Simulation summary

monoclinic HfO2 in P21/c, Si on Hf's site next to interstitial O, charge +1, spin 1/2, about C1 symmetry, nucleus: Hf with 8 O at 2.03 to 2.68 Å, 2.68 Å from the atom with the most spin
functional: DD-PBE0 on HSE06 geometries
remark: the isotropic part lacks core polarization
isotropic ¹⁷⁷Hf hyperfine coupling a: -4.58 MHz
axial ¹⁷⁷Hf hyperfine coupling b (A∥ = a + 2b): -0.23 MHz